Simulation summary

Compound, Space group, System, Theory, Remark, Result
brookite cell of 8 TiO₂ units with tin on 3 of its titanium sites, -, "one SQS supercell relaxed to zero stress, P1 symmetry", HSE06 on r2SCAN+rVV10 geometries, not checked against measurements; the brookite cell's phonons weren't tested, calculated band gap 4.30 eV
corundum (Al₂O₃), -, "Os_Al, spin magnetic moments of 3 and 2 μB in charge states +2 and +1, respectively", DFT (r2SCAN), such energies were too low in their lab check, vertical emission energy if radiative (electron capture at charge +2) 4.47 eV; vertical photoionization energy (electron release from charge +1) 6.46 eV; vertical emission energy if radiative (hole capture at charge +1) 0.69 eV; vertical photoionization energy (hole release from charge +2) 2.69 eV
ferroelectric orthorhombic (Pca2_1) ZrO₂ with 3.12% uncompensated oxygen vacancies (per O site), -, "monodomain (001) epilayer, biaxial strain ε_∥ = 0%, Zr₃₂O₆₂ cell, longest lattice axis as 1, direction of P from the fluorite parent as 3", DFT-LDA, not checked against measurements, elastic constant C44 86 GPa; elastic constant C55 94 GPa; elastic constant C66 131 GPa
the gas-phase dissociative ionization e⁻ + BClBr → BCl + Br⁺ + 2 e⁻, -, -, ωB97M-V//ωB97X-D3(BJ), not checked against measurements, thermochemical threshold energy at 0 K 14.23 eV
zinc blende GaN with compensating vacancies on 2.08% of the cation sites and compensating vacancies on 2.08% of the N sites, -, "stress-free, Ga47N47 cell", DFT (r2SCAN), -, lattice constant a 4.508 Å
cyclo[CH(O)CH₂CHCHCHCH₂CH₂CH]_ad + O_ad → cyclo[CH(O)CH₂CHCHCHCHCH₂CH]_ad + OH_ad on the (111) surface of Cu, -, -, optB88-vdW//rev-vdW-DF2, the same calculation in rev-vdW-DF2 missed its lab check, activation barrier from the separately adsorbed reactants 0.58 eV
gaseous MoCl2Br, -, name: bromodichloromolybdenum, binary-encounter-Bethe (BEB) theory on Hartree-Fock orbitals with an ωB97M-V threshold, not checked against measurements; Hartree-Fock's electronic state may differ from DFT's, total electron-impact ionization cross section at 10 eV 0.0605 Å²; total electron-impact ionization cross section at 12 eV 0.255 Å²; total electron-impact ionization cross section at 15 eV 1.79 Å²; total electron-impact ionization cross section at 20 eV 5.40 Å²; total electron-impact ionization cross section at 30 eV 9.83 Å²; total electron-impact ionization cross section at 50 eV 13.2 Å²
Si₂N₂O, Cmc2₁, "Va_N–Va_Si, charge +1, spin 1, about C1 symmetry, nucleus: N with 1 N at 1.40 Å and 2 Si at 1.87 to 1.93 Å, 3.67 Å from the atom with the most spin", DD-PBE0 on HSE06 geometries, -, isotropic ¹⁴N hyperfine coupling a 10.7 MHz; axial ¹⁴N hyperfine coupling b (A∥ = a + 2b) 11.1 MHz; quadrupole coupling eQVzz/h of ¹⁴N 4.11 MHz; net spin on the atom (in its Voronoi cell) 0.413 electrons
vacuum-separated HfO₂ (111) slab containing 3 cation planes and constructed from the non-centrosymmetric orthorhombic structure (space group Pca2_1), -, "P along c, 1 F⁻ adsorbed on the P+ surface and 1 F substituting for O on the P− surface per 45 Å²", HSE06 on r2SCAN+rVV10 geometries, not checked against measurements; the k-mesh can miss a band edge, ionisation energy (polarization's positive face) 8.31 eV; ionisation energy (polarization's negative face) 7.71 eV; electron affinity (polarization's positive face) 2.54 eV; electron affinity (polarization's negative face) 1.93 eV; calculated band gap (counting any surface states) 5.77 eV
the gas-phase insertion MoF6 + SiCl2 → Mo(SiCl2F)F5, -, -, ωB97M-V//ωB97X-D3(BJ), "this method missed its lab check on transition metals' reaction enthalpies; a species has a lower, rearranged form", reaction enthalpy at 298 K -187.5 kJ/mol; Gibbs energy of reaction at 100 °C and 1 bar -130.8 kJ/mol; Gibbs energy of reaction at 200 °C and 1 bar -114.7 kJ/mol; Gibbs energy of reaction at 300 °C and 1 bar -98.8 kJ/mol; Gibbs energy of reaction at 400 °C and 1 bar -82.8 kJ/mol
bare TiN(100) surface, -, "reaction RuCp2 → C10H9Ru* + H* (by C-H scission, on the surface's metal atoms; RuCp2 = bis(cyclopentadienyl)ruthenium) at a full inhibitor layer of bis(dimethylamino)dimethylsilane (bound by SiMe2(NMe2)2 → SiC4H12N* + C2H6N*; 1.1 per nm²), less one molecule per cell,, in-plane cell area 1.78 nm², pressure of the gas 10 Pa", transition-state theory on r2SCAN+rVV10, not checked against measurements; an unconfirmed saddle; with estimated vibrations, Arrhenius activation energy of the reaction from the adsorbed state (250 °C) 0.82 eV; log10 of the prefactor of the reaction from the adsorbed state in s⁻¹ (250 °C) 12.8; log10 of the rate constant of the reaction from the adsorbed state in s⁻¹ (250 °C) 4.9; log10 of the reaction probability per collision (250 °C) -4.4
dissociation of an isolated IrCl₂(OH) molecule into IrCl(OH) and Cl⁻ upon capture of a free electron, -, -, r2SCAN-D4//ωB97X-D3(BJ), not checked against measurements; a ground state's spin is unsure, thermochemical threshold energy at 0 K -0.68 eV
zinc-blende GaAs, F4̄3m, "P_Ga, charge +1, spin 1/2, about C3v symmetry, nucleus: As with 4 Ga at 2.45 Å, 7.99 Å from the atom with the most spin, mean of 6 alike", DD-PBE0 on HSE06 geometries, "rough, as it's sensitive to the k-mesh; the isotropic part lacks core polarization", isotropic ⁷⁵As hyperfine coupling a 22.5 MHz; axial ⁷⁵As hyperfine coupling b (A∥ = a + 2b) 0.52 MHz
gas-phase dissociation n-C3F7 → C2F4 + CF3, -, parent molecule: heptafluoropropyl radical, ωB97M-V//ωB97X-D3(BJ), not checked against measurements, bond dissociation energy at 0 K 1.80 eV
In-substituted polar orthorhombic HfO₂ with In on 12.5% of cation sites and 3.12% of the O sites vacant to compensate it, -, "zero stress, single Hf₂₈In₄O₆₂ SQS, homogeneous polarization switching via Pbcm, O ions crossing the cation planes", DFT (PBEsol), the same calculation in r2SCAN+rVV10 missed its lab check; real films switch at far lower fields, intrinsic coercive field from the path's steepest slope (forward) 16.9 MV/cm; intrinsic coercive field from the path's steepest slope (backward) 17.4 MV/cm
a-GaZnO (Ga:Zn = 5:1), -, "O atom (of a hydroxyl; neighbours Ga at 1.86 Å (which has 4 O), Zn at 2.15 Å (4 O); H at 0.972 Å; 0.97 Å from the defect) at interstitial H (charge -1; as a hydroxyl; nearest metals Ga at 2.3 Å, Zn at 2.8 Å, Ga at 3.0 Å, Ga at 3.1 Å and Ga at 3.1 Å)", LAK ΔSCF on r2SCAN geometries, "a learned potential made the glass; metals trap two of the electrons, and in HSE06 such forms are almost never as stable as charge +1; without the cell's charged background, about 0.2 eV higher per unit of positive charge", core-level O 1s binding-energy shift (relative to its element's mean in the defect-free film) 0.75 eV
gaseous c-C4F7, -, name: heptafluorocyclobutyl radical, ωB97M-V//ωB97X-D3(BJ), -, C 2p share of the orbital emptied by vertical ionization 65 %; F 2p share of the orbital emptied by vertical ionization 28 %; share of the orbital emptied by vertical ionization that lies outside the free atoms' occupied shells 6 %; root-mean-square radius of the orbital emptied by vertical ionization 1.4 Å
Ni(CH2CHCH2)2 adsorbed on Si-terminated NiSi2(111), -, -, detailed balance with unit sticking on optB88-vdW//rev-vdW-DF2, the same calculation in rev-vdW-DF2 missed its lab check on binding energies, log10 of the desorption rate constant in s⁻¹ (200 °C) -12.9; log10 of the desorption rate constant in s⁻¹ (300 °C) -7.6; log10 of the desorption rate constant in s⁻¹ (400 °C) -3.8
α-cristobalite SiO2(101) with 4.9 Cl per nm², -, "butanethiol adsorbed, 1.63 nm² cell", ωB97M-V//r2SCAN+rVV10, not checked against measurements, molecular adsorption energy (negative if bound) -0.48 eV
near-interfacial O_i defect in an a-HfO₂/a-InGaZn₄O₇ stack, -, "3.1 Å into the amorphous InGaZn4O7 from interface 1, bonded to 1 Ga + 1 In + 2 Zn at charge 0, bonded to 1 Ga + 1 In + 2 Zn at charge -2", HISS, one site in one model; shallow levels aren't counted; includes a wider rearrangement of the stack, stable charge with the Fermi level at the VBM of amorphous InGaZn4O7 0.00 e; stable charge with the Fermi level at the CBM of amorphous InGaZn4O7 -2 e
a-InGaZnO₄ (cooling rate 3 K/ps), -, "Zn atom (neighbours O at 1.82, 1.91 and 1.98 Å; nearest metal Ga at 2.78 Å; 2.32 Å from the defect) at an O vacancy (charge +2; the missing O was bonded to 1 In, 1 Ga and 1 Zn; nearest metals Ga at 2.2 Å, In at 2.3 Å, Zn at 2.3 Å, Zn at 2.7 Å and Zn at 3.2 Å)", r2SCAN ΔSCF, "not checked against measurements; a learned potential made the glass; without the cell's charged background, about 0.2 eV higher per unit of positive charge", core-level Zn 2p binding-energy shift (relative to its element's mean in the defect-free film) 0.71 eV
gas-phase DI process e⁻ + Mo(CO)₂(NO) → 2e⁻ + Mo(CO)(NO)⁺ + CO, -, -, ωB97M-V//ωB97X-D3(BJ), "not checked against measurements; unsure, as CCSD(T) disagrees; spin-contaminated", thermochemical threshold energy at 0 K 8.38 eV
a free-standing (112) film of 8 cation layers cut from tetragonal (P42/nmc) Hf0.5Zr0.5O2, -, "indexed on a 3.6 × 3.6 × 5.2 Å cell, Hf and Zr in alternate planes, with 1 × (O replaced by NH) on each face per 37 Å² cell", r2SCAN+rVV10, not checked against measurements; it may have no barrier to the lower form; sensitive to the arrangement of H; only metastable, magnitude of the difference between its faces' vacuum levels 0.70 eV
non-crystalline In–Ga–Zn oxide with [In]:[Ga]:[Zn] = 1:3:6, -, "O atom (bonded to 1 In and 2 Zn; 3.63 Å from the defect) at an O vacancy holding one H (charge +1; as H on metal; the missing O was bonded to 2 In, 1 Ga and 1 Zn; nearest metals In at 1.8 Å, Zn at 2.2 Å, Ga at 2.2 Å, In at 2.5 Å and Zn at 3.4 Å)", HSE06 on r2SCAN geometries, such values missed their lab check; a learned potential made the glass; includes a lasting rearrangement of the glass, quadrupole coupling C_Q of ¹⁷O 4.76 MHz
Al-substituted polar orthorhombic ZrO₂ with Al on 18.8% of cation sites and 4.69% of the O sites vacant to compensate it, -, "fully relaxed Zr₂₆Al₆O₆₁ supercell, one special quasi-random structure", r2SCAN+rVV10, the polar phase is strongly distorted, mean Bader charge of Al 2.59 e; mean Bader charge of Zr 2.68 e; mean Bader charge of O -1.40 e
a-Al₂O₃ with W(110) top and bottom electrodes, -, model's only Al atom bonded to four W and three O in the amorphous Al2O3 in a stack, PBEsol on r2SCAN geometries, "atoms' shifts narrowly missed their lab check; one small model of the interface; the stack has a lower, rebuilt form; the shift's zero is unsure by a few tenths of an eV; the frozen core made Al's shifts 12% off in test molecules", initial-state Al 2p binding-energy shift (relative to the mean line 3 to 5.5 Å from the metal in the amorphous Al2O3) -0.67 eV
Ca-substituted polar orthorhombic HfO₂ with Ca on 3.12% of cation sites and 1.56% of the O sites vacant to compensate it, -, "ε_xx = ε_yy = -2% referred to the polar phase's (001) plane, this phase's own lowest-energy orientation, one SQS realization, Hf₃₁CaO₆₃", DFT (r2SCAN), not checked against measurements, shortest edge of the pseudocubic cell 4.933 Å; middle edge of the pseudocubic cell 5.146 Å; longest edge of the pseudocubic cell 5.272 Å
a-Si₃N₄ with an areal density of 4.3 per nm² for NH₂ and 4.3 per nm² for NH, -, "(ethylcyclopentadienyl)(pyrrolyl)ruthenium adsorbed on a full inhibitor layer of acetic acid (bound by AcOH + NH2* → C2H3O2* + NH3; 4.3 per nm²), in-plane cell area 1.16 nm², pressure of the gas 10 Pa", transition-state theory on r2SCAN+rVV10, not checked against measurements; one patch of a glass that a learned potential made; the slab has a lower form; with estimated vibrations, "log10 of the equilibrium fractional coverage by the intact molecule, ignoring reactions (250 °C) -6.6"
monoclinic ZrO₂, P2₁/c, "La_Zr, ground-state configuration in each charge state", hybrid DFT (HSE06), not checked against measurements, "relaxation volume (charge -1, Fermi level at the valence band top) 13.8 Å³; relaxation volume (charge -1, Fermi level at the conduction band bottom) 14.3 Å³; slope of the formation energy with tensile biaxial strain in the (001) plane (charge -1, Fermi level at the valence band top) -272 meV/%; slope of the formation energy with tensile strain under uniaxial stress along [100] (charge -1, Fermi level at the valence band top) -108 meV/%"
a-InGaO (In:Ga = 1:5), -, "Ga atom (bonded to 5 O and 1 H; to 5 O without the defect; 2.03 Å from the defect) at interstitial H (charge -1; as H on metal; nearest metals Ga at 1.6 Å, Ga at 2.0 Å, Ga at 2.4 Å, In at 3.1 Å and Ga at 3.2 Å)", DFT (r2SCAN), "not checked against measurements; a learned potential made the glass; usually not the lowest form at this charge; without the cell's charged background, about 0.2 eV higher per unit of positive charge; with the core hole its sign may differ", initial-state Ga 1s binding-energy shift (relative to its element's mean in the defect-free film) -0.14 eV; initial-state Ga 1s binding-energy shift (relative to the same atom without the defect) -0.10 eV
gaseous NHF2, -, name: difluoroamine, r2SCAN-D4//ωB97X-D3(BJ), this method's mean absolute error is over its lab check's limit, vertical ionization energy 11.85 eV
Si₃₆N₂₂C₂₈H₅₄ model of a-SiCN:H at 39 at% H, -, "reaction Si-CH3 + NH3 → Si-NH2 + CH4 of one molecule with one Si-CH3 bond, representative scissile bond of 1.87 Å, attacked Si center bearing 2 N and 2 C, departing C bearing 3 H and 1 Si, angled 110°, 111° and 113° from that bond", PBE0-D3(BJ) on r2SCAN+rVV10 geometries, not checked against measurements; the glass is a bond-switching model, energy of the molecule beside the bond before it reacts (relative to the free gas and the empty glass) 0.25 eV